Task: estimate the r2SCAN molecular dynamics result for the recoil ejection of Cu from the surface of bare Cu(100) surface (kick 50° from the outward normal at a random open azimuth to the outermost Cu, which has 8 Cu–Cu bonds to the surface, 1.01 nm² cell at 0 K) (remark: this method missed its lab check on differences between elements' cohesive energies; may be off, as the trajectory didn't conserve energy well; it probably has to squeeze past another atom; a weaker kick sends it skimming sideways, and might free it in the end; from the kinematics of one elastic head-on hit from behind, so not a sputtering threshold).
Answer: minimum incident He ion energy to reach the recoil threshold 39.3 eV, minimum incident Ne ion energy to reach the recoil threshold 12.0 eV, minimum incident Ar ion energy to reach the recoil threshold 9.25 eV, minimum incident Kr ion energy to reach the recoil threshold 8.94 eV, minimum incident Xe ion energy to reach the recoil threshold 9.98 eV and electron beam energy at the knock-on threshold 211 keV